Computed values

crystal; system; functional; remark; Et − Ev (0/-2), 4H-SiC [eV]
interstitial C close to the interfaces between SiO2 and both polar basal faces of 4H-SiC (model 3); position 0.6 Å inside a-SiO2 from interface 2, SiO2 on the (000-1) C face of 4H-SiC, charge state +2: 1 C + 1 O, charge state -2: 1 C + 1 H + 1 O + 1 Si; TASK; "one site in one model; one charge is only metastable; includes a wider rearrangement of the stack; the defect moves or rebonds away from this site; the same calculation in HSE06 missed its lab check"; 3.14